MACE-MPA-0 (machine-learned potential) predicts that Rh<sub>3</sub>VAs<sub>4</sub> (Pm) has a B<sub>0</sub> of 148 GPa. EAM (force field) gives FePtPdNi5 (P4/mmm) a B<sub>0</sub> of 166 GPa.